PdPtMg<sub>3</sub> (010) surface [Cmcm, orthorhombic], 15.9 Å film by rev-vdW-DF2 => work function φ 2.76 eV
In<sub>2</sub>Ti<sub>6</sub>O (10-10) surface [P-3m1, trigonal], 5.1 Å film by HSE06 => work function φ 4.04 eV
Zn<sub>3</sub>Ca<sub>2</sub> (100) surface [Immm, orthorhombic], 4.4 Å film by BLYP => work function φ 1.77 eV
Al<sub>3</sub>Ag<sub>4</sub> (11-20) surface [R3m, rhombohedral], 7.3 Å film by LDA => work function φ 4.34 eV
Sr3Al2Sn2 [Immm], (100) surface, 8.9 Å film by rev-vdW-DF2 => work function φ 3.43 eV
Sn<sub>2</sub>Ti<sub>6</sub>O (0001) surface [P-3m1, trigonal], 4.7 Å film by SOGGA => work function φ 4.36 eV
Ni2GeSi [P21/m], (001) surface, 11.3 Å film by LDA => work function φ 4.44 eV
Ga<sub>5</sub>VTi<sub>4</sub> (101) surface [P4/mmm, tetragonal], 8.1 Å film by r2SCAN (remark: doubtful) => work function φ 4.14 eV
WRu2Si, (110) film, about 8 Å thick (on the ordered crystal's own axes), with Co for the outermost Ru by HSE06 => work function φ 4.54 eV
GdPd2In [Fm-3m], (110) surface, 9.5 Å film by HSE06 => work function φ 3.27 eV
fcc iridium (311) surface, 10.4 Å film by HSE06 => work function φ 5.33 eV [observed: Ir (fcc (A1), Fm-3m): work function 5.4 eV]
Cu<sub>2</sub>NiMn (100) surface [I4/mmm, tetragonal], 3.5 Å film by HSE06 => work function φ 3.95 eV